Calculated properties

## rhombohedral TiBaO3
GW (G0W0@PBE) results
computed energy band gap: 4.26 eV
experimental value: TiBaO3 (P4mm): band gap = 3.2 eV (undoped)

## Ni6PtIrSi8 (Pm, monoclinic), (001) biaxial strain, ε = +2.4%
DFT-PBEsol results
computed energy band gap: 0.00 eV